At the r2SCAN level, Ra2PdAg [Amm2] shows a net magnetic moment μ of 0.0 μB per atom.

According to VASP (PBEsol, Makov-Payne), Al–VO pair (threefold O site) in HfO2 at Δμ(O) = −2 eV has a correlation energy (U) of 0.276 eV and an E_binding of 1.27 eV.

According to r2SCAN, Rb26Si6O25 [P-1] has a net magnetic moment μ of 0.0 μB per atom.

At the r²SCAN+rVV10 level, Hf6SiBr12 [R-3] shows an E_f of -1.3 eV atom⁻¹.